DFT results

## Ta5N6 (space group P63/mcm, No. 193), substitutional Fe impurity at the N site
r2SCAN results
remark: not checked against measurements; the ideal crystal is unstable in this method
solution energy of Fe relative to bulk Fe and N2: 3.40 eV

## Si0.5Ge0.5(001)-2×1:H (termination intact outside the reaction site), band of the Si-Ge stretch of GeH3 bonded to Si (mixed with the motion of the slab's own bonds; 2 modes per cell) at the reacting site after the step Ge2H6(g) → GeH3* + GeH3* (at the two atoms of one dimer (bare Si and bare Si)), 2.5 nm² cell
r2SCAN+rVV10 results
remark: the product may have lower forms
mean harmonic wavenumber weighted by IR intensity: 414 cm-1